[LAK on r²SCAN geometries] low-density a-InGaZnO4 model with ρ = 5.24 g·cm⁻³, O atom (bonded to 2 In and 1 Zn; 2.90 Å from the defect) at an O vacancy holding one H (charge -1; as H on metal; the missing O was bonded to 2 In and 2 Zn; nearest metals In at 1.7 Å, Zn at 1.8 Å, In at 2.1 Å, Zn at 2.3 Å and Ga at 3.4 Å) (remark: such values missed their lab check; a learned potential made the glass; it may ionize in a larger cell; metals trap two of the electrons, and in HSE06 such forms are almost never as stable as charge +1): quadrupole coupling C_Q of ¹⁷O = 5.32 MHz